{"formula": "bulk InAs (F-43m) in which 3.12% of the indium sites are occupied by zirconium (impurity density 5.6×10²⁰ cm⁻³)", "case": "periodic array of neutral dopants, at the undoped r2SCAN+rVV10 lattice, site symmetry 222, no spin-orbit coupling", "xc": "LAK on r2SCAN geometries", "remark": "not checked against measurements; another form is close in energy, and other methods may prefer it; one dopant per cell can't show mixed charge states; dopant states pin the Fermi level, so the carrier count is an estimate", "ratio of free-electron concentration to dopant concentration": 0.03}